First-principles data

| compound | case | theory | remark | energy of the corresponding bulk at the same strain with respect to unstrained monoclinic (P21/c) bulk [meV per cation] |
|---|---|---|---|---|
| Pca2_1 Hf0.5Zr0.5O2 (010) slab in vacuum (6 cation layers) | polar axis c, Hf and Zr in alternate planes, at +1.5% biaxial strain, bare | one-shot HSE06 on r2SCAN+rVV10 orbitals and geometries | not checked against measurements | 84.4 |
| freestanding (112)-oriented tetragonal HfO2 (P42/nmc) thin film with a thickness of 8 cation layers | indexed on a 3.6 × 3.6 × 5.2 Å cell, at +1.5% biaxial strain, bare | PBEsol on r2SCAN+rVV10 geometries | not checked against measurements | 147.5 |
| isolated slab with 5 metal-atom layers built from bulk Fm-3m ZrO2 in the (111) orientation | at +1.5% biaxial strain, bare, held to its symmetry | r2SCAN on r2SCAN+rVV10 geometries | not checked against measurements | 178.1 |